- unsupported 6-cation-layer Hf0.5Zr0.5O2 (001) slab cleaved from the monoclinic P21/c phase, Hf and Zr in alternate planes, 2×1 cell, bare, doped with 2 Ga for Hf and 1 O vacancy per 53 Å² cell, dopants in the middle layers: LDA on r2SCAN+rVV10 geometries (remark: not checked against measurements; the doped film is only metastable) solution energy per gallium atom from β-Ga2O3, releasing monoclinic HfO2 0.888 eV per Ga